First-principles data

elementary step chain-C6* → CCCC* + C2* over Ru(10-15), chain-C6: a chain of bare carbon atoms; harmonic transition-state theory on r²SCAN+rVV10//rev-vdW-DF2 (remark: the same calculation in rev-vdW-DF2 missed its lab check on barriers); log10 of the forward rate constant in s⁻¹ (200 °C) 3.5; log10 of the forward rate constant in s⁻¹ (300 °C) 5.2; log10 of the forward rate constant in s⁻¹ (400 °C) 6.4; log10 of the backward rate constant in s⁻¹ (300 °C, per site at unit coverages) -3.0
elementary step *Al(CH3)3 + *MoO2Cl2 → *Al(CH3)3Cl + *MoO2Cl on the Mo(111) surface; harmonic transition-state theory on rev-vdW-DF2 (remark: this method missed its lab check on barriers; only an estimate, as no saddle converged); log10 of the forward rate constant in s⁻¹ (200 °C, per site at unit coverages) -9.5; log10 of the forward rate constant in s⁻¹ (300 °C, per site at unit coverages) -5.6; log10 of the forward rate constant in s⁻¹ (400 °C, per site at unit coverages) -2.9; log10 of the backward rate constant in s⁻¹ (300 °C, per site at unit coverages) 1.8
reaction Rh(EtCp)(chd)* → Rh(cyclo[C(CHCH3)CHCHCHCH])(chd)* + H* on Rh(211), chd: 1,3-cyclohexadiene; harmonic transition-state theory on RPBE//rev-vdW-DF2; log10 of the forward rate constant in s⁻¹ (200 °C) 5.2; log10 of the forward rate constant in s⁻¹ (300 °C) 6.6; log10 of the forward rate constant in s⁻¹ (400 °C) 7.6; log10 of the backward rate constant in s⁻¹ (300 °C, per site at unit coverages) -4.6; log10 of the reaction probability per collision from the gas (300 °C) -7.5